Computed values

ωB97X-D3(BJ) gives gaseous GaClBr⁻ (singlet, anion of: bromochlorogallium) a harm. freq. (mode 1/3, ascending) of 95 cm^-1, a harm. freq. (mode 2/3, ascending) of 193 cm^-1 and a harm. freq. (mode 3/3, ascending) of 272 cm^-1.
r2SCAN+rVV10 predicts that the band of the C-O stretch of CO bonded to Mo (the lower in wavenumber of 2 such; 4 modes per cell) at the reacting site after the step Mo(CO)6 → Mo(CO)5* + CO on α-cristobalite SiO₂(101) surface with 4.9 single silanol groups per nm² (1.6 nm² cell) (remark: such values missed their lab check in r2SCAN+rVV10; the product may have lower forms) has an ω_harm (intensity-weighted mean) of 1995 cm^-1 and an ω_harm (D in place of H) of 1995 cm^-1.
PBEsol at r2SCAN's lattice predicts that Si_Y in bixbyite Y₂O₃ (charge -1, C1 symmetry, local vibrational mode: the 2nd highest of 3, mainly a stretch of O-Si) (remark: its lab check passed, but had no case like this) has a ν_harm of 721 cm^-1.
r2SCAN+rVV10 gives the band of the rock of SbH2 bonded to Si (one mode per cell) at the reacting site after the step SbH3(g) → SbH2* + H* (at two bonded surface atoms (bare Si and bare Si)) on otherwise H-saturated Si(110) surface (1.3 nm² cell) (remark: the product may have lower forms) a ν̃_harm of 541 cm^-1 and an ω_harm (D in place of H) of 405 cm^-1.
RPBE at r2SCAN's lattice predicts that a nearest-neighbor As_Si–Hᵢ pair in 4H-SiC (4H polytype, charge 0, Cs symmetry, local vibrational mode: the 3rd highest of 3) has a ν_harm of 1414 cm^-1.
r2SCAN+rVV10 gives the band of the torsion of CH3 bonded to Ru and Si (2 modes per cell) at the reacting site before the step Cl* + SiMe3* → SiMe3Cl (earlier: SiMe3Cl dissociates at its bond to Cl) on clean Ru(0001) (1.0 nm² cell) (remark: such values missed their lab check in r2SCAN+rVV10) an ω_harm (intensity-weighted mean) of 338 cm^-1 and an ω_harm (D in place of H) of 293 cm^-1.
HSE06 at r2SCAN's lattice gives N on O's site next to interstitial H in HfSiO4 in I41/amd (charge +2, C1 symmetry, local vibrational mode: the highest of 4, mainly a stretch of N-H) a ν_harm of 3331 cm^-1.
HSE06 at r2SCAN's lattice predicts that a nearest-neighbor C_Al–C_O pair in α-Al₂O₃ (charge -1, C1 symmetry, local vibrational mode: the 3rd highest of 3) (remark: its lab check passed, but had no case like this; may lie within the host's longitudinal optical band) has a ν_harm of 945 cm^-1.